Simulation summary

1. BaEuAl<sub>8</sub> (space group Cmmm): GGA-PBE mass per unit volume 3.734 g/cm³, average nearest-neighbour interatomic distance 2.804 Å, cell parameter a 6.305 Å, b-axis lattice constant 11.26 Å, lattice constant c 6.327 Å, average of the 16 shortest interatomic distances from the Eu site 3.501 Å